Computed values

r2SCAN+rVV10 gives the V_O + 2F defect close to the a-SiO2/1L-MoS2 interface (within non-crystalline SiO2, 1.8 Å from interface no. 1) (remark: one site in one model; includes a wider rearrangement of the stack; not checked against measurements) a binding energy (positive if bound) relative to 2 separate atoms of interstitial F 6.9 Å into the amorphous SiO2 (Fermi level at the VBM of monolayer MoS2) of 7.85 eV.